DFT results

According to PBEsol, Mg2Sc3AlO8 (space group R-3m, No. 166) (remark: doubtful) has a hole mass (harmonic mean over directions) of 1.125 m_e. According to PBEsol, NaCuHgSnSSe3 (space group P1, No. 1) has a volume of 26.0 Å³ per atom. At the HISS level, TlScF6 (space group R-3, No. 148) (under 5 GPa) (remark: without LO-TO splitting) shows a highest zone-center phonon of 612 cm⁻¹. According to PET-OMat-S (machine-learned potential), SrCaIr4Ge4 (space group Cmmm, No. 65) ((001) biaxial strain, ε_∥ = +1.5%, ε_⊥ = 0) has an energy relative to the unstrained cell of 6.169 meV/atom and a mean in-plane stress, positive in tension of 3.314 GPa. According to r2SCAN, La2CoSn (space group R3m, No. 160) has a lowest optical phonon at the zone centre (negative if imaginary) of 81.25 cm⁻¹. At the HSE06 level, Ni3Rh (space group Pm-3m, No. 221) shows a formation energy of -0.10 eV per atom. According to HSE03, ZrPdIn5 (space group P4/mmm, No. 123) has a density of states within about 0.2 eV of the Fermi level of 0.329 states/eV per atom. At the HSE06 level, BaSrCaTeO6 (space group Cm) shows a calculated smallest direct gap of 5.409 eV. At the LDA level, Cs2CaI2Cl2 (space group I4/mmm, No. 139) shows a mean electronic relative permittivity of 2.783, a long-wavelength refractive index (mean over directions) of 1.668 and a birefringence (extraordinary less ordinary index) of -0.062. At the PBEsol level, Ta3Ti3N4 (space group P4mm) (remark: without LO-TO splitting) shows a highest zone-center phonon of 623 cm⁻¹. At the r²SCAN+rVV10 level, Hf2TaN3 (space group C2/m) shows a volume of 11.2 Å³ per atom. According to vdW-DF-C09, YNiMnZn (space group R3m, No. 160) has a magnetic moment of 0.77 μB per atom.